DFT results

crystal  symmetry  functional  remark  EFM − E_AFM for the lowest antiparallel configuration (RPA) [meV per magnetic atom]
FeLiGeO4  Imma, no. 74  derived from the RPA on the spins' coupling (on r2SCAN+U's orbitals)  -  7
hexagonal cobalt(II) oxide  -  derived from the RPA on the spins' coupling (on r2SCAN+U's orbitals)  -  54
vivianite (Fe3(PO4)2·8H2O)  -  derived from the RPA on the spins' coupling (on r2SCAN+U's orbitals)  too small to rank the orders  3
normal spinel cobalt gallate  -  derived from the RPA on the spins' coupling (on r2SCAN+U's orbitals)  -  6.6
AgCoPO4  P-1  derived from the RPA on the spins' coupling (on r2SCAN+U's orbitals)  too small to rank the orders  2.4
RbBaMnO4  Pnma  derived from the RPA on the spins' coupling (on r2SCAN+U's orbitals)  too small to rank the orders  1.7
Fe15O16  P1, no. 1  derived from the RPA on the spins' coupling (on r2SCAN+U's orbitals)  -  53
cryolite-type CuNa3F6  -  derived from the RPA on the spins' coupling (on r2SCAN+U's orbitals)  too small to rank the orders  -1